According to LAK ΔSCF on r2SCAN geometries, an O atom (neighbours Ga at 1.82 Å (which has 4 O), Ga at 1.85 Å (4 O), Zn at 2.22 Å (5 O)) in non-crystalline In–Ga–Zn oxide with [In]:[Ga]:[Zn] = 1:4:1 (non-defective cell, melt-quench realization 5) (remark: not checked against measurements; a learned potential made the glass) has an O 1s chemical shift in binding energy, referenced to the average of all O sites in the defect-free film of 0.36 eV. At the HSE06 ΔSCF on r2SCAN geometries level, Sn on Ga's site next to Zn on Ga's site in β-Ga2O3 (space group C2/m) (charge 0, on the Ga site with 6 O at 1.94 to 2.07 Å, atom: O with 1 Ga at 1.83 Å, 1 Sn at 1.99 Å and 1 Zn at 2.06 Å, 2.0 Å from the defect) (remark: such values missed their lab check) shows an O 1s XPS chemical shift vs. the equivalent site in the defect-free crystal of -0.04 eV and a ΔE_B(O 1s) relative to the perfect-crystal O site average of -0.27 eV. According to r2SCAN ΔSCF, an O atom (neighbours Zn at 2.05 Å (which has 4 O), In at 2.10 Å (5 O), In at 2.22 Å (7 O), In at 2.24 Å (5 O); 3.9 Å from the defect) at an O vacancy holding one H (charge +1; as H on metal; the missing O was bonded to 4 In and 1 Zn; nearest metals Zn at 2.1 Å, In at 2.3 Å, In at 2.3 Å, In at 2.5 Å and In at 2.7 Å) in amorphous In-Zn-O with In:Zn = 2:1 (remark: not checked against measurements; a learned potential made the glass; without the cell's charged background, about 0.2 eV higher per unit of positive charge) has an O 1s chemical shift in binding energy, referenced to the average of all O sites in the defect-free film of 0.46 eV. At the r2SCAN ΔSCF on HSE06 geometries level, an O atom (bonded to 2 Hf at 2.02 to 2.06 Å and 1 In at 2.04 Å; 3.1 Å from the defect's centre; 1.2 Å into the amorphous HfO2 from the interface) at interstitial H (charge +1; 1.0 Å into the amorphous In2O3 from the interface) in a stack of amorphous HfO2 on amorphous In2O3 (remark: atoms' shifts narrowly missed their lab check; one small model of the interface) shows an O 1s CLS vs. the same atom with the defect absent of 0.39 eV.